crystal, symmetry, case, method, result
Mo₃WTa, I4mm, "Nb_W, 1 in 5", GGA-PBEsol, ΔE_sub -0.28 eV
ScSbO4, C2/c, "N substituting for O (next to 2 Sb and 1 Sc), 1 in 16", LC-ωPBE, calculated largest eigenvalue gap in the neighborhood of the Fermi level 8.766 eV; calculated occupied-unoccupied gap 8.766 eV; total magnetization of the cell 1 Bohr magnetons; max. atomic spin moment m_s 0.744 Bohr magnetons